{"formula": "gas-phase dissociative attachment (e + WCl₂(OH) → OH⁻ + WCl₂)", "xc": "PBE0-D3(BJ)//ωB97X-D3(BJ)", "remark": "not checked against measurements; a ground state's spin is unsure", "thermochemical threshold at 0 K [eV]": 3.18}
{"formula": "gas-phase dissociative ionization e⁻ + Sn(OtBu)2 → Sn(OtBu) + OtBu⁺ (rearranged) + 2 e⁻", "xc": "r²SCAN-D4//ωB97X-D3(BJ)", "remark": "not checked against measurements", "thermochemical threshold at 0 K [eV]": 9.36}
{"formula": "gas-phase dissociative electron attachment e⁻ + InMe3(OH2) → InMe3⁻ + H2O", "xc": "r²SCAN-D4//ωB97X-D3(BJ)", "remark": "not checked against measurements", "thermochemical threshold at 0 K [eV]": 0.08}
{"formula": "Cl-atom loss on electron ionization of gaseous IrCl(OH) (products: Ir(OH)⁺ + Cl + 2 e⁻)", "xc": "r²SCAN-D4//ωB97X-D3(BJ)", "remark": "not checked against measurements", "thermochemical threshold at 0 K [eV]": 12.93}
{"formula": "gas-phase dissociative electron attachment e⁻ + TeCl(OiPr) → TeCl + OiPr⁻", "xc": "r²SCAN-D4//ωB97X-D3(BJ)", "remark": "not checked against measurements", "thermochemical threshold at 0 K [eV]": 0.49}
{"formula": "gas-phase ion-pair dissociation e⁻ + SO₂Cl₂ → SOCl₂⁺ + O⁻ + e⁻", "xc": "PBE0-D3(BJ)//ωB97X-D3(BJ)", "remark": "not checked against measurements", "thermochemical threshold at 0 K [eV]": 13.21}
{"formula": "gas-phase ion-pair formation e⁻ + HfCp2F → HfCpF⁺ + Cp⁻ + e⁻", "xc": "ωB97M-V//ωB97X-D3(BJ)", "remark": "not checked against measurements", "thermochemical threshold at 0 K [eV]": 9.21}
{"formula": "gas-phase dissociative ionization e⁻ + AsH2(NHtBu) → AsH2 + NHtBu⁺ (rearranged) + 2 e⁻", "xc": "B2GP-PLYP-D3(BJ)//ωB97X-D3(BJ)", "remark": "not checked against measurements", "thermochemical threshold at 0 K [eV]": 7.43}
{"formula": "F-atom loss on electron ionization of gaseous HfF₂(OH)₂ (products: HfF(OH)₂⁺ + F + 2 e⁻)", "xc": "PBE0-D3(BJ)//ωB97X-D3(BJ)", "remark": "not checked against measurements", "thermochemical threshold at 0 K [eV]": 13.67}
{"formula": "the gas-phase dissociative ionization e⁻ + nBuSH → CH2CH2SH⁺ (rearranged) + C2H5 + 2 e⁻", "case": "parent molecule: 1-butanethiol", "xc": "ωB97M-V//ωB97X-D3(BJ)", "remark": "not checked against measurements", "thermochemical threshold at 0 K [eV]": 10.33}
{"formula": "gas-phase dissociative electron attachment e⁻ + LaH(NHMe)2 → La(NHMe)2 + H⁻", "xc": "CCSD(T)//ωB97X-D3(BJ)", "remark": "not checked against measurements", "thermochemical threshold at 0 K [eV]": 2.13}
{"formula": "Mn(CO)₅ + H⁻ channel of DEA to gaseous MnH(CO)₅", "xc": "PBE0-D3(BJ)//ωB97X-D3(BJ)", "remark": "not checked against measurements", "thermochemical threshold at 0 K [eV]": 2.08}
{"formula": "the gas-phase dissociative electron attachment e⁻ + PMe2(NHMe) → PMe(NHMe) + CH3⁻", "xc": "r²SCAN-D4//ωB97X-D3(BJ)", "remark": "not checked against measurements", "thermochemical threshold at 0 K [eV]": 2.77}
{"formula": "gas-phase dissociative electron attachment e⁻ + SnH3Et → SnH3 + C2H5⁻", "xc": "B2GP-PLYP-D3(BJ)//ωB97X-D3(BJ)", "remark": "not checked against measurements", "thermochemical threshold at 0 K [eV]": 3.06}
{"formula": "SiI₂ + O⁻ channel of DEA to gaseous SiOI₂", "xc": "ωB97M-V//ωB97X-D3(BJ)", "remark": "not checked against measurements", "thermochemical threshold at 0 K [eV]": 3.94}
{"formula": "gas-phase dissociative ionization e⁻ + Me2C=CH2 → CH3C(CH)CH3 + H⁺ + 2 e⁻", "case": "parent molecule: isobutene", "xc": "CCSD(T)//ωB97X-D3(BJ)", "thermochemical threshold at 0 K [eV]": 18.38}
{"formula": "dissociative attachment process e + GaBrI → Br + GaI⁻ in the gas phase", "xc": "ωB97M-V//ωB97X-D3(BJ)", "remark": "not checked against measurements", "thermochemical threshold at 0 K [eV]": 1.06}
{"formula": "process BHCl₂(g) + e⁻ → BCl₂(g) + H⁺(g) + 2e⁻", "xc": "CCSD(T)//ωB97X-D3(BJ)", "remark": "not checked against measurements", "thermochemical threshold at 0 K [eV]": 18.06}
{"formula": "the gas-phase dissociative ionization e⁻ + InMe2(NSi2H6) → InMe2 + NSi2H6⁺ (rearranged) + 2 e⁻", "xc": "B2GP-PLYP-D3(BJ)//ωB97X-D3(BJ)", "remark": "not checked against measurements", "thermochemical threshold at 0 K [eV]": 9.50}
{"formula": "the gas-phase dissociative ionization e⁻ + ReO3Br → ReO2Br⁺ + O + 2 e⁻", "xc": "CCSD(T)//ωB97X-D3(BJ)", "remark": "not checked against measurements; some of this molecule's thresholds have a large triples correction", "thermochemical threshold at 0 K [eV]": 15.54}
{"formula": "Br atom loss on electron ionization of gas-phase SnH₂Br (giving the loosely bound complex SnH₂⁺ and 2e⁻)", "xc": "ωB97M-V//ωB97X-D3(BJ)", "remark": "not checked against measurements", "thermochemical threshold at 0 K [eV]": 9.97}
{"formula": "dissociative attachment process e + RuF₂(CO)₄ → F + RuF(CO)₄⁻ in the gas phase", "xc": "B2GP-PLYP-D3(BJ)//ωB97X-D3(BJ)", "remark": "not checked against measurements", "thermochemical threshold at 0 K [eV]": 0.88}
{"formula": "the gas-phase dissociative electron attachment e⁻ + NbO2Br → NbOBr + O⁻", "xc": "CCSD(T)//ωB97X-D3(BJ)", "remark": "not checked against measurements; some of this molecule's thresholds have a large triples correction", "thermochemical threshold at 0 K [eV]": 5.48}
{"formula": "gas-phase dissociative ionization e⁻ + SnMe(NH2) → SnMe + NH2⁺ + 2 e⁻", "xc": "B2GP-PLYP-D3(BJ)//ωB97X-D3(BJ)", "remark": "not checked against measurements", "thermochemical threshold at 0 K [eV]": 14.32}